DFT results

Within DFT (r2SCAN), MnNiP$_4$ (space group P2/m) is found to have an interband ε2 (0.5 eV) of 0.48, an interband ε2 (0.75 eV) of 5.4, an interband ε2 (1 eV) of 9.8, an interband ε2 (1.25 eV) of 15, an interband ε2 (1.5 eV) of 24 and an interband ε2 (2 eV) of 25. CuNi$_3$Rh$_2$ (space group Fddd) was studied in DFT (r2SCAN), where its site moments (Rh) equals 0.74 μB and its site moments (Cu) equals 0.10 μB. Ac$_2$Mn$_2$O$_3$Se$_2$ (space group I4/mmm) was studied in DFT (r2SCAN), where its electrons per atom (filled shells, Mn 3d) equals 5.3, its band centre from the valence band top (filled shells, Mn 3d) equals -3.06 eV, its electrons per atom (filled shells, Ac 6d) equals 1.2, its band centre from the valence band top (filled shells, Ac 6d) equals -3.51 eV, its electrons per atom (filled shells, Ac 5f) equals 0.4 and its band centre from the valence band top (filled shells, Ac 5f) equals -2.90 eV. Within r2SCAN+U+rVV10 shifted to the HSE06 gap, O$_5$Se$_2$Ti (space group C2/c) is found to have a refractive index at long wavelengths of 2.35, an electronic permittivity of 5.54, a refractive index at 589 nm of 2.56, a birefringence at long wavelengths of 0.378, a birefringence at 589 nm of 0.648 and a Abbe number of 6.7.